Calculated properties

| compound | symmetry | case | theory | remark | ionisation energy [eV] |
|---|---|---|---|---|---|
| Bi4 Ge1 Sn1 Te8 | Cm, No. 8 | 2D sheet, 1 layer | PBE+D3(BJ) | doubtful | 5.1 |